DFT results

LC-ωPBE-D3(BJ)/SMD//B3LYP-D4 predicts that the reaction of HF with Hf(OH)3–OHf(OH)3 (model compound for HfO2) that cleaves the Hf–O linkage in aqueous solution (4 additional explicit water molecules, 1 M etchant, pathway in which the metal first binds the incoming group) (remark: this method missed its lab check; includes the metal's uptake of water; the metal may hold too few waters; forms with a further bridge, which can be much lower, were left out) has a product-complex free energy at 25 °C, referenced to the free reactants of -139.3 kJ mol⁻¹. r²SCAN-D4/SMD//B3LYP-D4 predicts that the aqueous cleavage of the Si-O bond of the silicon oxynitride cluster model Si(NH2)(OH)2-OSiH3 by HF with HCl (3 more waters included explicitly, 1 mol dm⁻³ etchant with its components already associated, proceeds associatively) (remark: this method missed its lab check) has a product-complex free energy at 25 °C, referenced to the free reactants of -37.4 kJ mol⁻¹. ωB97M-V/SMD//B3LYP-D4 predicts that Si–N bond scission by aqueous HF/H3PO4 in the SiN_x model cluster Si(NH2)(OH)2-N(SiH3)2 (3 more waters included explicitly, 1 mol dm⁻³ etchant with its components already associated, proceeds associatively) (remark: this method missed its lab check) has a product-complex free energy at 25 °C, referenced to the free reactants of -65.8 kJ mol⁻¹. r²SCAN-D4/SMD//B3LYP-D4 gives Sn–O bond cleavage in the tin silicate cluster model Sn(OH)3–OSi(OH)3 by aqueous H2O2 with the reagent's O–O bond left intact (3 additional explicit water molecules, 1 M etchant, pathway in which the metal first binds the incoming group) (remark: this method missed its lab check; includes the metal's uptake of water; the metal may hold too few waters; forms with a further bridge, which can be much lower, were left out) a product-complex free energy at 25 °C, referenced to the free reactants of -35.4 kJ mol⁻¹.